First-principles data

## adsorbate-free GaAs(110), reaction PH3(g) → PH2* + H* (dissociative adsorption; PH2 goes to the Ga atom and H to the As atom) at two top atoms that face each other across a trough (bare Ga and bare As), periodic surface cell, 1.35 nm²
RPBE//r2SCAN+rVV10 results
remark: not checked against measurements
ΔE_ads before reaction (negative if bound): -0.18 eV
reaction energy relative to the separated reactants: 0.31 eV

## ZrSiO4 [I4_1/amd], Y_Zr center, charge -1, atom: O with 1 Si at 1.61 Å, 1 Zr at 2.19 Å and 1 Y at 2.23 Å, 2.2 Å from the defect
r2SCAN ΔSCF results
remark: such values missed their lab check
O 1s core-level shift relative to the perfect crystal: -0.59 eV
O 1s BE shift due to initial-state effects, relative to the perfect lattice: -0.72 eV
final-state relaxation contribution to the O 1s BE shift from the perfect-lattice value: 0.13 eV

## m-HfO2, Lu_Hf–Y_Hf, charge -1, spin 1/2, about C1 symmetry, nucleus: Hf with 7 O at 2.05 to 2.21 Å, 2.1 Å from the atom with the most spin
HSE06 results
remark: this charge is never the stable one; the isotropic part lacks core polarization
¹⁷⁷Hf isotropic hyperfine parameter a_iso: -21.3 MHz
axial part (A∥ − A_iso)/2 of the ¹⁷⁷Hf hyperfine tensor: -0.81 MHz

## shorted MIM capacitor with a wurtzite Al0.67Sc0.33N(0001) dielectric and Pt(111) electrodes, 8 cation planes thick, ordered alloy with zigzag chains of the rarer cation, fcc Pt strained to fit the film, abrupt single-domain model, polarized from bottom to top, with one added H atom in the top electrode, one per 55 Å², neutral cell, planes counted from the interface that the polarization points away from
r2SCAN+rVV10 results
remark: not checked against measurements
change in band position relative to the Fermi level in cation plane 1 on introducing the defect: -0.01 eV
change in band position relative to the Fermi level in cation plane 2 on introducing the defect: -0.03 eV
change in band position relative to the Fermi level in cation plane 3 on introducing the defect: -0.05 eV
change in band position relative to the Fermi level in cation plane 4 on introducing the defect: -0.06 eV
change in band position relative to the Fermi level in cation plane 5 on introducing the defect: -0.07 eV
change in band position relative to the Fermi level in cation plane 6 on introducing the defect: -0.10 eV

## H_fcc/Ru(0001) at θ_H = 1, surface Ru atom (bonded to 3 H and 9 Ru, and to Al of the adsorbate; 0.1 Å above the adsorbate-free surface's top heavy atom) beside intact adsorbed AlMeCl2, coverage 0.99 × 10¹⁴ cm⁻²
r2SCAN+rVV10 results
smallest bond length d(Ru–H): 1.76 angstrom
longest Ru-H bond distance: 1.79 angstrom
length of the shortest ruthenium–ruthenium bond: 2.67 angstrom
largest bond length d(Ru–Ru): 2.71 angstrom
surface–adsorbate Ru–Al bond length: 3.00 angstrom

## single Cu adatom at a triangular-microfacet step edge (B step) on the (0001) face of Re
transition-state theory on PBEsol with r2SCAN+rVV10's prefactor results
remark: the same calculation in r2SCAN+rVV10 missed its lab check on barriers; only a scale, as the barrier is under 3 kT
intralayer hop rate per path on the terrace, 400 °C: 1.2e+11 s⁻¹

## amorphous oxide of In and Ga in the atomic ratio 1:5, Ga atom (bonded to 5 O; 3.50 Å from the defect) at interstitial H (charge -1; as H on metal; nearest metals Ga at 1.5 Å, Ga at 3.0 Å, Ga at 3.0 Å, Ga at 3.2 Å and Ga at 3.3 Å)
HSE06 on r2SCAN geometries results
remark: such values missed their lab check; a learned potential made the glass; usually not the lowest form at this charge
NQCC C_Q for Ga-71: -9.2 MHz

## reactant complex of the gas-phase oxidative addition CuCp + CH3OH → CuH(CH3O)Cp, calculated as a singlet
ωB97X-D3(BJ) results
S − S(separated reactants) at 298 K and 1 bar: -125.3 J/(mol K)
Hirshfeld charge of the first reactant fragment: -0.17 e

## bare Rh(111), band of the C-H stretch of CH bonded to two C and Rh (the higher in wavenumber of 2 such; 4 modes per cell) at the reacting site before the step C5H5* + H* → CpH (earlier: CpH dissociates at a bond to H), 1.0 nm² cell
r2SCAN+rVV10 results
remark: such values missed their lab check in r2SCAN+rVV10
ω_harm (lowest mode of the band): 3147 cm-1
maximum harmonic wavenumber among the band's modes: 3171 cm-1

## O added to a threefold-coordinated C atom (bonded to three Si) near the interface of SiO2 with the polar surfaces of 4H-SiC, 1.0 Å from the SiO2/4H-SiC(000-1) C-face interface (interface 2), on the 4H-SiC side
TASK results
remark: one site in one model; a lower structure may be missing; the passivant also bonds to other atoms; the same calculation in HSE06 missed its lab check
trap energy E_T − E_V for the 0/-1 transition, with E_V of 4H-SiC: 1.37 eV

## amorphous InGaZnO_x (In/Ga/Zn molar ratio 10/1/1), O atom (bonded to 3 In at 2.10 to 2.18 Å), no defects, quench #6
HSE06 on r2SCAN geometries results
remark: such values missed their lab check; a learned potential made the glass
C_Q (e²qQ/h) of ¹⁷O: 2.48 MHz

## HfZrO4 [Pc], Sr_Hf–Ti_Hf, polar orthorhombic phase, Hf and Zr in alternate (001) planes, charge -1, spin 1/2, about C1 symmetry, nucleus: O with 1 O at 2.07 Å, 2 Zr at 2.15 to 2.40 Å and 2 Hf at 2.16 to 2.27 Å, 2.07 Å from the atom with the most spin
HSE06 results
remark: this charge is never the stable one
¹⁷O isotropic hyperfine coupling constant: -79.3 MHz
axial component of the ¹⁷O hyperfine tensor, (A∥ − A_iso)/2: -60.0 MHz
¹⁷O quadrupole coupling constant: -5.63 MHz
asymmetry of the EFG tensor: 0.18
net unpaired spin inside the atomic Voronoi polyhedron: 0.363 electrons
PAW-sphere s spin population of the atom: 0.012 electrons

## gaseous AsO2Br, name: bromodioxoarsenic
binary-encounter-Bethe (BEB) theory on G0W0 levels//ωB97X-D3(BJ) results
remark: not checked against measurements
electron impact energy at maximum σ_ion: 79 eV

## F-43m AlP with [Si_Al] = 1.5×10²¹ cm⁻³ (6.25% of Al sites), periodically repeated neutral dopants, lattice constants fixed at the undoped r2SCAN values, no SOC
TASK on r2SCAN geometries results
remark: the same calculation in HSE06 missed its lab check
calculated bandgap shift upon doping, measured between the host-like band edges: -0.104 eV

## silicon (111) terminated atop every surface silicon atom by hydrogen, with 5.2 hydrogen per nm² exchanged for chlorine, one impact of a neutral 25 eV Ar atom, straight down the normal, aimed 1.16 Å off the Cl atom sitting 2.0 Å above the top and 1.16 Å off the Si atom sitting 0.1 Å below the top, slab at 0 K
r2SCAN molecular dynamics results
remark: not checked against measurements; one trajectory, not a mean
number of the slab's bonds left broken between the atoms that remain, after relaxing: 0.00

## the reaction SiBr3CH3* → SiBr3* + CH3* on Si-terminated ZrSi2(021) (axes c < a < b)
RPBE//rev-vdW-DF2 results
remark: not checked against measurements
ΔE_rxn (species adsorbed separately): -0.73 eV

## H interstitial near the interface between h-BN and monolayer WSe2, 0.5 Å from interface 2 on the monolayer WSe2 side, q = +1: bonded to 1 N, q = -1: bonded to 1 B
HSE06+D3(BJ) results
remark: one site in one model; this method missed its lab check
isotropic 183W hyperfine parameter at the most spin-polarized atom in charge state 0: 31.7 MHz

## SiO2(101) (α-cristobalite, 4.9 single silanols/nm²), reaction B-O-H* + InMe3 → B-O-InMe2* + CH4 (next cycle's ligand exchange; following O-H* + BCl3 → O-BCl2* + HCl and then O-BCl2* + H2O → O-BCl(OH)* + HCl and then O-BCl(OH)* + H2O → O-B(OH)2* + HCl; the grafted B is bonded to one O of the surface), slab area 1.63 nm² per cell
transition-state theory on RPBE//r2SCAN+rVV10 results
remark: r2SCAN+rVV10 missed its lab check on barriers
log_10 r for barrier crossing from the gas phase (r in s⁻¹ per unoccupied site, p = 1 Torr, T = 100 °C): -9.5
log_10 r for barrier crossing from the gas phase (r in s⁻¹ per unoccupied site, p = 1 Torr, T = 200 °C): -7.6
log_10 r for barrier crossing from the gas phase (r in s⁻¹ per unoccupied site, p = 1 Torr, T = 300 °C): -6.3
log_10 r for barrier crossing from the gas phase (r in s⁻¹ per unoccupied site, p = 1 Torr, T = 400 °C): -5.4

## (-111)-oriented monoclinic ZrO2 with a hydroxylated surface holding 2.3 terminal OH, 2.3 bridged OH and 2.3 H2O per square nanometre, C atom (in C9H24HfN3; bonded to 2 H, N and C; one of 3 alike) of the adsorbed product of the step O-H* + Hf(NEtMe)4 → O-Hf(NEtMe)3* + HNEtMe, coverage 0.75 × 10¹⁴ cm⁻²
PBEsol ΔSCF on r2SCAN+rVV10 geometries results
remark: its lab check passed, but had no case like this; the product may have lower forms
E_B(C 1s) (adsorbate-free surface E_vac = 0, calibrated to one experimental line): 290.03 eV

## pristine (10-10) facet of β-phase Si3N4, surface Si atom (bonded to 3 N, and to Cl of the adsorbate; 0.4 Å above the adsorbate-free surface's top heavy atom; Si-N 1.70 to 1.73 Å, Si-adsorbate Cl 2.04 Å) beside reacted SiCl4 (split into Cl2Si (on N) and 2 × Cl (on Si)), coverage 0.76 × 10¹⁴ cm⁻²
PBEsol ΔSCF on r2SCAN+rVV10 geometries results
remark: its lab check passed, but had no case like this; other products may be lower
E_B(Si 2p3/2) (adsorbate-free surface E_vac = 0, calibrated to one experimental line): 107.78 eV
Si 2p3/2 binding energy shift relative to the substrate peak: 0.51 eV

## HfSiO4 [I41/amd], N on O's site next to Si on Hf's site, charge -2, spin 1/2, about C1 symmetry, nucleus: Hf with 7 O at 2.12 to 2.29 Å and 1 N at 2.15 Å, 3.05 Å from the atom with the most spin
PBEsol on HSE06 geometries results
remark: the isotropic part lacks core polarization
¹⁷⁷Hf isotropic hyperfine parameter a_iso: 10.4 MHz
axial part (A∥ − A_iso)/2 of the ¹⁷⁷Hf hyperfine tensor: -0.26 MHz

## Ni2Si [Pnma], Sb_Si center
RPBE on r2SCAN geometries results
remark: not checked against measurements
solution energy of Sb relative to bulk Sb and bulk Si: 2.02 eV

## amorphous HfO2 on amorphous InGaZn4O7, In atom (bonded to 6 O at 2.12 to 2.25 Å; 4.1 Å from the defect's centre; 4.1 Å into the amorphous InGaZn4O7 from the interface) at a Zn vacancy with added H (charge -1; 1.4 Å into the amorphous InGaZn4O7 from the interface) in a stack
PBEsol ΔSCF on HSE06 geometries results
remark: atoms' shifts narrowly missed their lab check; one small model of the interface; includes a wider rearrangement of the stack; the passivant doesn't stay bonded at the defect
In 3d binding energy shift with respect to the same atom without the defect: -0.52 eV
In 3d ΔBE, initial-state part (with defect minus without, same atom): -0.59 eV
final-state (screening) contribution to the In 3d binding energy shift relative to the same atom in the defect-free structure: 0.07 eV

## the aqueous cleavage of the Si-N bond of Si(OH)3-NH2 (a cluster model of silicon nitride) by HF, 4 further explicit waters, etchant at 1 mol/L, associative path
PBE0-D3(BJ)/SMD//B3LYP-D4 results
remark: this method missed its lab check; the change with temperature is unreliable; ωB97M-V's Si-N barriers are far below those from measured etch rates
log10 of the reaction rate per bond in 1/s from the Eyring equation at 80 °C with 1 M etchant: 9.4